{"compound": "defect chalcopyrite CdAl2S4", "space_group": "I-4", "method": "r²SCAN+U, scaled to measurement", "r²SCAN+U emission energy Eem of Mn²⁺ [eV]": 2.15}
{"compound": "GaZn2LiO4", "space_group": "I-42m", "method": "r²SCAN+U, scaled to measurement", "r²SCAN+U emission energy Eem of Mn²⁺ [eV]": 2.42}
{"compound": "SnZn2F6", "space_group": "P-31m", "method": "r²SCAN+U, scaled to measurement", "r²SCAN+U emission energy Eem of Mn²⁺ [eV]": 1.92}
{"compound": "cadmium chloride (CdCl2)", "space_group": "I-42d", "method": "r²SCAN+U, scaled to measurement", "r²SCAN+U emission energy Eem of Mn²⁺ [eV]": 2.33}